First-principles data

Q: What does N12 give for CuCo<sub>3</sub>Sc<sub>4</sub> [#123]?
A: The magnetization M is 0.02 μB/atom.

Task: estimate the WC result for substitutional As on the Si site in Co<sub>3</sub>Si [#194] (sublattice concentration 1/6).
Answer: density of states within about 0.4 eV of the Fermi energy 1.328 states/eV per atom

Task: estimate the GGA-PBEsol result for the (11-20) face of Al<sub>3</sub>NiPt [#156] (8.2 Å thick layer).
Answer: density of states within about 0.2 eV of the Fermi energy 0.371 states/eV per atom

Task: estimate the SCAN+rVV10 result for the (11-20) face of ZnLa<sub>3</sub>N [#167] (14.1 Å thick layer).
Answer: density of states within about 0.2 eV of the Fermi energy 0.755 states/eV per atom

Q: What does HSE give for Fe<sub>2</sub>Ti<sub>2</sub>Zr<sub>2</sub>As<sub>3</sub> [#38]?
A: The ΔE<sub>f</sub> is -0.55 eV atom⁻¹.

Q: What does r2SCAN+SOC give for Ir substituting for Pt (4-fold site) in Y2FePt3Ge4 [P-4m2] (1 in 12)?
A: The ΔE<sub>sub</sub> is 0.20 eV.

Q: What does r2SCAN+rVV10 give for neutral In on the Pb site (site 2 of 2) in Pb<sub>2</sub>InLiO<sub>6</sub> [#146] (30-atom supercell)?
A: The total magnetic moment per cell is 1 μB and the largest atomic spin magnetic moment is 0.124 μB.

Task: estimate the SCAN+rVV10 result for a sheet of LaBr2.
Answer: work function Φ 4.08 eV

Q: What does HSE give for neutral Te on the S site (site 2 of 4) in GaIn<sub>3</sub>S<sub>4</sub>Te<sub>2</sub> [#8] (30-atom supercell)?
A: The density of states within about 0.4 eV of the Fermi energy is 0.026 states/eV per atom.

Task: estimate the HSE12 result for the (101) face of SnInCu [#131] (10.9 Å thick layer).
Answer: theoretical energy gap 0.00 eV

Task: estimate the HSE result for the (11-20) face of RhTaBaO<sub>6</sub> [#149] (10.5 Å thick layer).
Answer: conduction band minimum below the vacuum level 5.22 eV

Q: What does r²SCAN give for the (10-10) face of NaKRbSb [#164] (4.9 Å thick layer)?
A: The ionization potential is 1.81 eV.

Q: What does HISS give for Be6Mn8Si6O24SeS [P23] (remark: not the ground state)?
A: The polycrystalline shear modulus in the Voigt-Reuss-Hill approximation is 50.63 GPa, the aggregate Young's modulus Y (VRH) is 134.2 GPa, the highest zone-center phonon frequency of the computed cell is 1050 1/cm, the largest atomic spin magnetic moment is 4.369 μB, the mixing energy relative to Be<sub>3</sub>Mn<sub>4</sub>Si<sub>3</sub>O<sub>12</sub>S and Be<sub>3</sub>Mn<sub>4</sub>Si<sub>3</sub>O<sub>12</sub>Se in the P-43n structure is 0.722 meV/atom and the Hill-averaged Poisson ratio is 0.326.

Task: estimate the r²SCAN result for Si substituting for Ga (site 1 of 2) in InGaAs2 [R3] (25% Si).
Answer: lattice parameter a 10.24 Å, c 12.45 Å, mean dopant–neighbour distance over the 4 closest atoms 2.430 Å and volume change per atom 0.229 %

Task: estimate the Stillinger-Weber (force field) result for Hg<sub>3</sub>ZnCd<sub>6</sub>Se<sub>2</sub>Te<sub>8</sub> [#6].
Answer: mean atomic volume 32.0 Å^3/atom

Q: What does r2SCAN+D3(BJ) give for substitutional Ag on the Sr site (4-fold site) in strontium hafnate (SrHfO<sub>3</sub>) [#63] (sublattice concentration 1/8)?
A: The theoretical widest band gap in the vicinity of the Fermi level is 4.114 eV and the theoretical HOMO-LUMO gap is 0.433 eV.
Experiment gives undoped SrHfO3 (cubic perovskite, Pm-3m) a band gap of 6.1 eV.